Computed values

1. cubic ordered Sn0.75Ge0.25Te (space group Pm-3m): HSE06 (remark: doubtful: it includes the strain energy of another functional's geometry) alloy formation enthalpy from the Fm-3m parent compounds SnTe and GeTe 28.86 meV per atom